Computed values

Formula  System  Functional  Remark  Result
the aqueous cleavage of the Si-As bond of SiF3-AsH2 (a cluster model of arsenic-doped silicon) by HF  3 further explicit waters, etchant at 1 mol/L, an alternative to the lowest path found, associative path  LC-ωPBE-D3(BJ)/SMD//B3LYP-D4  this method missed its lab check; a structure keeps a stray imaginary mode  ΔG‡ at 25 °C (maximum rise in G from the reactants or any prior minimum) 38.1 kJ/mol
bilayer of GaSe-type Ga2SSe (Se-Ga-Ga-S from the bottom) on SnS2 sliding from AbC AccA to AbC BaaB stacking  sites lettered from the bottom, anions in capitals, strained to a common lattice  rev-vdW-DF2  not checked against measurements; sensitive to the choice of valence shells  interlayer binding energy (in AbC AccA stacking) 16.78 meV/Å²; interlayer sliding barrier for sliding away from AbC AccA stacking 19.65 meV per unit cell; areal sliding barrier from AbC AccA stacking 1.671 meV/Å^2; E_barrier for interlayer sliding out of AbC BaaB stacking 10.92 meV per unit cell; peak interlayer shear stress out of AbC AccA stacking 357 MPa
O at a subsurface interstitial site of Ir(100)  1.7 O atoms/nm², most stable site 2.15 to 4.3 Å deep  BEEF-vdW on rescaled rev-vdW-DF2 geometries  the same calculation in rev-vdW-DF2 missed its lab check on pure metals; the real surface reconstructs, unlike this one  E_abs(O) relative to gas-phase H2O minus H2 (negative = energetically favorable) 4.61 eV; energy relative to the O adatom 4.08 eV
a-In–Ga–Zn–O with cation ratio In:Ga:Zn = 3:2:1  O atom (bonded to 2 In and 2 Zn; 3.68 Å from the defect) at an O vacancy (charge +2; the missing O was bonded to 2 In, 1 Ga and 1 Zn; nearest metals Ga at 2.0 Å, In at 2.1 Å, Zn at 2.2 Å, In at 2.2 Å and In at 3.4 Å)  r²SCAN  not checked against measurements; a learned potential made the glass; without the cell's charged background, about 0.2 eV higher per unit of positive charge; with the core hole its sign may differ  initial-state ΔBE(O 1s) vs. the O mean in the defect-free film 0.28 eV; initial-state O 1s core-level binding energy shift relative to the same atom in the defect-free structure 0.23 eV
monolayer of MoS2  one impact of a neutral 50 eV Ar atom, incident at 75° from the normal, on a line that passes 1.74 Å from S at the top and 1.81 Å from S at the top, slab at 0 K, at the moment of the greatest force on the projectile  r²SCAN  not checked against measurements; one trajectory, not a mean  potential energy referenced to the undisturbed surface and a distant projectile 4.07 eV
reaction RhCp(CO)2* → RhCp(CO)* + CO* on Rh(211)  -  r2SCAN+rVV10//rev-vdW-DF2  the same calculation in rev-vdW-DF2 missed its lab check; the path may not begin at the reactant's pose; it probably has a faster way to split; the slab's lower magnetic state isn't used  transition-state energy relative to the gas-phase reactant -5.20 eV
clean (110) surface of copper with adsorbed chlorotrimethylsilane  coverage 0.93 per nm², intact  r2SCAN+rVV10  -  net atoms-in-molecules (Bader) charge on the adsorbate -0.01 e; change in surface work function due to the adsorbate -1.03 eV
c-In2O3  N-Zn pair (NO–ZnIn), charge +3, spin 1/2, on the In site with 6 O at a mean 2.19 Å, about C1 symmetry, nucleus: In with 6 O at 2.12 to 2.31 Å, 3.39 Å from the atom with the most spin  HSE  -  quadrupolar coupling constant CQ of ¹¹⁵In 178 MHz; quadrupolar asymmetry parameter ηQ 0.40; spin density integrated over the atom's Voronoi cell 0.006 electrons; s-projected spin magnetization within the atom's PAW sphere 0.002 electrons; Np↑ − Np↓ in the atom's PAW sphere 0.003 electrons; integrated d spin density inside the atomic PAW sphere 0.002 electrons
β-Si3N4(0001) surface with 6.0 NH2/nm² and 6.0 NH/nm²  reaction N-AlMeCl* + N2H4 → N-AlCl(NHNH2)* + CH4 (co-reactant's ligand exchange; following N-H* + AlMe2Cl → N-AlMeCl* + CH4; the grafted Al is bonded to one N and two NH2 of the surface), 1.50 nm² cell  r2SCAN+rVV10  -  highest occupied orbital energy E_HOMO of the unreacted slab (vacuum level at zero) -4.83 eV; pre-reaction slab LUMO (vs. vacuum) -0.90 eV; outward dipole change Δμ per cell (TS − initial surface) -0.10 e Å
monoclinic HfO2  Ti-H pair (Ti_Hf–H_i), net spin 0 μB at charge +1 and 1 μB at charge 0, in a metastable form at charge +1  HISS  such values missed their lab check  ΔE_rel at q = +1, initial geometry q = 0 1.11 eV; SHR in charge state +1, from the geometry of charge state 0 20; effective phonon frequency ħΩ for charge state +1 in the +1/0 configuration coordinate diagram 51 meV; ΔE_rel at q = 0, initial geometry q = +1 1.16 eV; SHR in charge state 0, from the geometry of charge state +1 22; effective phonon frequency ħΩ for charge state 0 in the +1/0 configuration coordinate diagram 48 meV
amorphous InGaZnO4 (cooled at 270 K/ps)  O atom (neighbours In at 2.05 Å (which has 5 O), Zn at 2.09 Å (5 O), In at 2.11 Å (5 O), In at 2.45 Å (6 O)), defect-free, quenched sample 6, 1 eV broadening, energy scale calibrated to ZnO's measured peak  r2SCAN with a full core hole  such values missed their lab check; a learned potential made the glass  O K-edge absorption onset at a cross section of 0.25 Mb 531.53 eV; centre of gravity of the oxygen K-edge X-ray absorption spectrum over 528–548 eV 538.29 eV; energy position of peak 1 of 3 in the O K-edge X-ray absorption near-edge structure 532.9 eV; energy position of oxygen K-edge XANES peak 2 of 3 534.8 eV; energy of the 3rd of 3 peaks in the O K-edge XAS spectrum 539.8 eV
bare (111)-oriented gold surface  ordered monolayer of the alkyne C14H26 (R-C≡CH → RCC* + ½ H2, R = dodecyl), 5.49 molecules per nm², 2 per cell  rev-vdW-DF2  not checked against measurements; without the herringbone reconstruction  reaction energy per molecule relative to the uncoated surface and gas-phase molecules (negative = favorable) -0.76 eV; grafting energy per unit area from the vapour onto the ungrafted surface (negative = favourable) -4.2 eV/nm²; substrate work function before coating 5.47 eV